Computed values

1. indium gallium zinc oxide InGaZnO4 [P2/m], In vacancy (V_In), Ga and Zn ordered in rows, charge -1, spin 1, on the In site with 6 O at a mean 2.19 Å, about C2h symmetry, nucleus: O with 1 Zn at 2.02 Å and 2 In at 2.23 Å, with the most spin, mean of 2 alike: HSE06 (remark: this charge is never the stable one) p-projected spin magnetization within the atom's PAW sphere 0.724 electrons
2. monoclinic HfO2 [P21/c], Mn on Hf's site, charge +2, spin 5/2, about C1 symmetry, nucleus: O with 1 Mn at 1.83 Å and 2 Hf at 2.12 to 2.17 Å, 1.83 Å from the atom with the most spin: HSE06 p-projected spin magnetization within the atom's PAW sphere 0.068 electrons
3. α-quartz SiO2, vacancy-Hf pair (V_O–Hf_Si), charge -1, spin 1/2, about C1 symmetry, nucleus: O with 2 Si at 1.59 to 1.68 Å, 3.82 Å from the atom with the most spin: HSE06 (remark: a lower, rearranged state exists) p-projected spin magnetization within the atom's PAW sphere 0.008 electrons